orthorhombic ScW2N4 (Pnnm)
functional: r2SCAN
magnetic moment per atom: 0.00 μ_B/atom